Calculated properties

formula & space group & case & method & result \\
\hline
Ag2HgGeS3Se & Cm, monoclinic & (010) surface, 11.9 Å thick layer & HSE & ⟨dNN⟩ 2.351 Å; film thickness (nucleus to nucleus) 11.84 Å; min. internuclear distance 2.150 Å \\
ScAgSnS4 & Imma, orthorhombic & neutral vacancy on the Ag sublattice (VAg), supercell of 28 atoms & HSE & calculated largest eigenvalue gap in the neighborhood of the Fermi level 0.995 eV; calculated HOMO-LUMO gap 0.000 eV \\